DFT results

Task: estimate the r2SCAN meta-GGA result for V2TaNbC4 (space group #12).
Answer: ρ_calc 8.695 g/cc, mean distance to the closest neighbouring atom 2.143 Å, lattice parameter a 10.07 Å, b 3.071 Å, unit-cell edge length c 5.318 Å and cell angle beta (conventional cell) 100.1 degrees

Q: What does r2SCAN meta-GGA give for LuLaRb2Te4 (space group #10)?
A: The ρ_calc is 5.306 g/cc, the mean distance to the closest neighbouring atom is 3.252 Å, the lattice parameter a is 7.971 Å, the b is 4.594 Å, the unit-cell edge length c is 8.907 Å and the cell angle beta (conventional cell) is 107.3 degrees.

Task: estimate the r2SCAN meta-GGA result for RuTi4 (space group #87).
Answer: ρ_calc 6.053 g/cc, mean distance to the closest neighbouring atom 2.631 Å, lattice parameter a 7.209 Å, unit-cell edge length c 3.089 Å and average Ru-site bond length (8 nearest neighbors) 2.631 Å

Q: What does DFT (PBEsol) give for CrC2 (space group #191) (remark: not the ground state)?
A: The ρ_calc is 5.471 g/cc, the mean distance to the closest neighbouring atom is 1.823 Å, the lattice parameter a is 2.559 Å, the unit-cell edge length c is 4.069 Å and the average C-site bond length (3 nearest neighbors) is 1.477 Å.

Q: What does rev-vdW-DF2 give for Se2Br (space group C2/m)?
A: The ρ_calc is 4.721 g/cc, the mean distance to the closest neighbouring atom is 2.597 Å, the lattice parameter a is 13.21 Å, the b is 3.679 Å, the unit-cell edge length c is 7.637 Å and the cell angle beta (conventional cell) is 115.6 degrees.

Q: What does r2SCAN meta-GGA give for Zr3Ta5N6 (space group C2/m)?
A: The ρ_calc is 12.01 g/cc, the mean distance to the closest neighbouring atom is 2.189 Å, the lattice parameter a is 6.259 Å, the b is 8.917 Å, the unit-cell edge length c is 6.254 Å and the cell angle beta (conventional cell) is 90.68 degrees.

Task: estimate the r2SCAN meta-GGA result for Ni2TiZr2Si3 (space group #36).
Answer: ρ_calc 6.019 g/cc, mean distance to the closest neighbouring atom 2.429 Å, lattice parameter a 3.770 Å, b 9.896 Å, unit-cell edge length c 12.78 Å and average Ni-site bond length (4 nearest neighbors) 2.318 Å

Task: estimate the DFT (PBEsol) result for Ni2Ru3Y (space group #191).
Answer: ρ_calc 9.404 g/cc, mean distance to the closest neighbouring atom 2.579 Å, lattice parameter a 5.027 Å, unit-cell edge length c 4.111 Å and average Ru-site bond length (8 nearest neighbors) 2.515 Å

Task: estimate the DFT (PBEsol) result for GaPdLaSi (space group #63).
Answer: ρ_calc 7.109 g/cc, mean distance to the closest neighbouring atom 2.649 Å, lattice parameter a 4.319 Å, b 17.25 Å, unit-cell edge length c 4.304 Å and average Pd-site bond length (5 nearest neighbors) 2.454 Å

Q: What does r2SCAN meta-GGA give for PdHg2 (space group C2/m)?
A: The ρ_calc is 13.90 g/cc, the mean distance to the closest neighbouring atom is 2.809 Å, the lattice parameter a is 10.77 Å, the b is 3.910 Å, the unit-cell edge length c is 5.892 Å and the cell angle beta (conventional cell) is 102.3 degrees.

Task: estimate the r2SCAN+rVV10 result for Ni2Se3 (space group #166).
Answer: ρ_calc 6.756 g/cc, mean distance to the closest neighbouring atom 2.345 Å, lattice parameter a 3.542 Å, unit-cell edge length c 48.08 Å and average Ni-site bond length (6 nearest neighbors) 2.373 Å

Task: estimate the r2SCAN meta-GGA result for MoV7 (space group #139).
Answer: ρ_calc 6.926 g/cc, mean distance to the closest neighbouring atom 2.572 Å, lattice parameter a 4.254 Å, unit-cell edge length c 11.99 Å and mean first-shell distance at the V site 2.722 Å